Calculations on the (112̄0) surface plane of ordered GeS₀.₅Te₀.₅ (R3m) (slab thickness = 4.0 Å) with optB86b-vdW (remark: doubtful: it includes the strain energy of another functional's geometry) yield an E_surf of 0.35 J m-2.
Calculations on a neutral nickel-on-arsenic antisite defect (NiAs) in NiSbAs (Pmn2₁) (24-atom simulation cell, with respect to the elemental phases) with SOGGA (remark: doubtful: it includes the strain energy of another functional's geometry) yield a formation enthalpy of 1.80 eV.
With HSE06, we obtain for the (0 1 0) surface plane of CdCu₂GeSTe₃ (Cm) (slab thickness = 4.2 Å) an ionization potential (IP) of 5.75 eV.
Calculations on Sn₃Sb₂As (I4/mmm) with LDA yield an electronic density of states near the Fermi level (within about 0.4 eV) of 0.472 states/eV per atom.
With r2SCAN+rVV10, we obtain for a 2D sheet of ditin trioxide (R3̄) (2-layer slab) a calculated Eg of 3.02 eV.
Calculations on the (0001) surface of hexagonal K3Bi (P63/mmc) (21.7 Å film) with MS1 (remark: doubtful: it includes the strain energy of another functional's geometry) yield an E_surf of 0.18 J m-2.
Calculations on bismuth at the silicon position (BiSi) (site 1 of 4) in TiSi₂C₃ (Cm) (on 1 of 16 sublattice sites) with HSE06 yield a calculated widest band gap in the vicinity of the Fermi level of 2.087 eV, a calculated E_LUMO − E_HOMO of 0.000 eV, a total magnetic moment per cell of 1 μB and a highest spin moment of any atom of 0.155 μB.
With HSE06, we obtain for NiIr₇Ge₄ (C2/m) an electronic density of states near the Fermi level (within about 0.4 eV) of 0.399 states/eV per atom.
Calculations on the (101) surface of Sc2GaSn3 (I41/amd) (8.2 Å film) with r2SCAN yield an electronic density of states near the Fermi level (within about 0.2 eV) of 0.581 states/eV per atom.
With LDA, we obtain for the (1 1 0) surface plane of BiSnIn (F4̄3m) (slab thickness = 7.8 Å) (remark: doubtful: it includes the strain energy of another functional's geometry) an E_surf of 0.39 J m-2.
With r2SCAN, we obtain for a thin (001)-oriented layer of InAu (t ≈ 13 Å, outermost In atoms replaced with Ag) an E_vac − EF of 4.44 eV.
With r2SCAN, we obtain for nickel at the palladium position (NiPd) in Pd₂Pt₅Mg (C2/m) (on 1 of 8 sublattice sites) a substitution energy of 0.30 eV.
Calculations on PbZr₂O₂ (I4/mmm) with MACE-MPA-0 (machine-learned potential) yield a C44 of 31.55 GPa and a Poisson's ratio from the Hill-averaged bulk and shear moduli of 0.358.
With PBEsol, we obtain for the (100) surface of PrB4 (P4/mbm) (3.6 Å film) an average nearest-neighbor distance of 1.828 Å, an extent of the slab's atomic coordinates along the surface normal of 2.545 Å and a closest atom–atom distance of 1.536 Å.
With optB88-vdW, we obtain for HfZr3Ti2Ni2 (I4mm) an electronic density of states near the Fermi level (within about 0.4 eV) of 1.080 states/eV per atom.
With HSE06, we obtain for the (0 1 0) surface plane of alpha-PbO2-type magnesium difluoride (slab thickness = 8.3 Å) an EA of 1.61 eV.
Calculations on Bi substituting for Se in PbSe2 (Pa-3) (1 in 16) with r2SCAN yield a lattice constant a of 7.246 Å, a mean dopant–nearest-neighbour distance of 2.666 Å and a relative change in volume per atom of 0.780 %.
With HSE06+D3, we obtain for a 2D sheet of ruthenium diselenide (C2/m) (1L) a calculated minimum direct band gap of 1.815 eV.
Calculations on Mn substituting for Co in ZrRuCoGa (F-43m) (12.5% Mn) with r2SCAN (remark: doubtful) yield a lattice constant a of 6.175 Å, a mean dopant–neighbour distance over the 8 closest atoms of 2.731 Å and a relative change in volume per atom of 1.595 %.
Calculations on the (112̄0) surface plane of ordered In₀.₅Al₁.₅NP (P3m1) (slab thickness = 8.8 Å) with HSEsol yield a calculated minimum direct band gap of 1.122 eV.
With WC, we obtain for the (112̄0) surface plane of Ni₂PdCo (R3m) (slab thickness = 7.7 Å) an E_vac − EF of 4.46 eV.
With PET-OMat-S (machine-learned potential), we obtain for the (1 1 0) surface plane of CuPdZrMg (F4̄3m) (slab thickness = 11.3 Å) an E_surf of 1.32 J m-2.
Calculations on the (001) surface of ScZr8 (I4/mmm) (8.8 Å film) with MVS yield an E_vac − EF of 3.68 eV.
With rev-vdW-DF2+SOC, we obtain for the (1 0 0) surface plane of NiCo₄ (C2/m) (slab thickness = 3.5 Å) a total magnetic moment per atom of 1.52 μ_B/atom.
With r2SCAN+D3(BJ)-ATM, we obtain for a 2D sheet of AsS₂ (C2) (1L) a mh* (harmonic average over directions) of 0.535 m₀.
Calculations on the (1 0 0) surface plane of HgAg₂GeTe₄ (I4̄2m) (slab thickness = 6.3 Å) with r2SCAN yield a calculated Eg of 1.15 eV.
With OFR2, we obtain for In₃Ag₁₃ (Amm2) (remark: doubtful) an electronic density of states near the Fermi level (within about 0.4 eV) of 0.265 states/eV per atom.
With PBEsol, we obtain for the (1 0 0) surface plane of AlGa₃Ba (I4mm) (slab thickness = 13.6 Å) an E_surf of 0.82 J m-2.
Calculations on the (1 1 0) surface plane of disilicon carbide (I4₁/amd) (slab thickness = 8.0 Å) with LDA yield an electronic density of states near the Fermi level (within about 0.2 eV) of 0.194 states/eV per atom.
Calculations on a neutral germanium vacancy (VGe) in In₄La₃Ge (I4/mcm) (32-atom simulation cell, with respect to the elemental phases) with PET-OMAD-S (machine-learned potential) yield a formation enthalpy of 0.51 eV.
Calculations on the (11-20) surface of Mg2SeTe (R3m) (6.6 Å film) with HSE12 yield a calculated Eg of 3.47 eV.
Calculations on HgZnS2 (Cm) with HSE06 yield a closest atom–atom distance of 2.342 Å.